ZrSn2O6 (Pbcn, orthorhombic) was studied in r²SCAN, where its BTE-calculated LTC along the a axis at 300 K using r2SCAN equals 11.82 W m⁻¹ K⁻¹, its lattice contribution to the thermal conductivity along b at 300 K (Boltzmann transport, r2SCAN meta-GGA) equals 11.02 W m⁻¹ K⁻¹, its κ_ph ∥ c (300 K, BTE, r2SCAN) equals 13.69 W m⁻¹ K⁻¹, its phonon MFP at 50% of cumulative κ_L at 300 K from the Boltzmann transport equation with r2SCAN equals 69.4 nm, its average lattice thermal conductivity κ_L at 300 K without isotope scattering (Boltzmann transport equation, r2SCAN) equals 12.49 W m⁻¹ K⁻¹ and its 4-phonon to total scattering rate ratio for heat-carrying modes (phonon BTE, r2SCAN, 300 K) equals 2.0 %.

Within r²SCAN, MgCdInAsSe2 (P3m1, trigonal) is found to have a mean atomic volume of 27.9 A^3/atom.

Within r²SCAN, Ca4LaO5 (I4/m, tetragonal) is found to have a net magnetic moment μ of 0.00 μB per atom.

Within r²SCAN, BaMgBe4 (P6/mmm, hexagonal) (spin-restricted) is found to have a mean atomic volume of 17.8 A^3/atom.